Computed values

[RPBE//r²SCAN+rVV10] pristine W(110), H2 adsorbed on a full inhibitor layer of trimethoxy(phenyl)silane (bound by SiPh(OMe)3 → SiC9H13O3* + ½ H2; 1.3 per nm²), 1.48 nm² of surface per supercell (remark: r2SCAN+rVV10 missed its lab check on layers' densities and losses; some of the layer's molecules broke further as it was packed): molecular adsorption energy (negative if bound) = 0.04 eV